DFT results

Formula, Symmetry, Case, measured, Theory, Electron affinity [eV]
(1 1 0)-oriented antifluorite lithium selenide surface, "Fm-3m, #225", 8.5 Å thick, -, HSE06@PBE, 1.85
orthorhombic sodium plumbite (Na2PbO2), "P212121, #19", "(0 1 0) facet, 13.5 Å thick", -, DFT (PBE), 1.42
(11-20)-oriented rhombohedral InGaMgO4 surface, "R3m, #160", 6.7 Å thick, -, DFT (r2SCAN), 3.94
(0 1 0)-oriented orthorhombic HfSnO4 surface, "Cmmm, #65", 13.8 Å thick, -, HSE06@PBE, 5.21
(11-20)-oriented trigonal Rb2PdC2 surface, "P-3m1, #164", 10.7 Å thick, -, DFT (LDA), 1.49
Si5C3Ge2, C2, "(100) surface, 15.3 Å film", -, RPBE, 4.07
(0 1 0)-oriented monoclinic GeSiN2O surface, "Cc, #9", 5.6 Å thick, -, DFT (PBEsol), 4.34
MgO, Fm-3m, "(001) surface, 8.4 Å film", "MgO (rocksalt, Fm-3m): electron affinity = 0.85 eV (300 K)", DFT (PBEsol), 1.64